First-principles data

[r²SCAN+rVV10] La7RuBr12 (space group No. 148): atomic volume = 34.6 Å³ per atom
[DFT (r2SCAN)] CuAu5In2 (space group No. 55): atomic volume = 17.9 Å³ per atom
[DFT (r2SCAN)] NaLi2Sc3S6 (space group No. 12): atomic volume = 18.8 Å³ per atom
[DFT (r2SCAN)] Ca5AsN5 (space group Pbcm): atomic volume = 15.3 Å³ per atom